Q: What does r2SCAN give for the (001) face of tetragonal MnWTa4 [P4/mmm, #123] (top layer half a plane of Mn, then Ta)?
A: The E_surf is 3.27 J/m².

Q: What does r²SCAN with HSE06 band edges give for Nb on Ta's site in Li2TaNbO6 [R3] (remark: further charges may be stable)?
A: The number of unpaired electrons (q = +4) is 0.00, the number of unpaired electrons (q = +3) is 1, the number of unpaired electrons (q = 0) is 0.00 and the number of unpaired electrons (q = -1) is 1.